Task: estimate the r2SCAN linear response, Monte Carlo result for Ca3Fe2O4Br2 (I4/mmm).
Answer: Néel temperature by linear response 153 K

When MnCl2 (R-3m) is measured, the Néel temperature is 2 K.
Task: estimate the r2SCAN linear response, Monte Carlo result for MnCl2 (P42/mnm) (transition: Néel).
Answer: Néel temperature by linear response 144 K

Task: estimate the r2SCAN linear response, Monte Carlo result for BaNiSe2 (P4/nmm) (transition: Néel).
Answer: Néel temperature by linear response 116 K

Q: What does r2SCAN linear response, Monte Carlo give for TlFeO2 (Ima2)?
A: The Néel temperature by linear response is 947 K.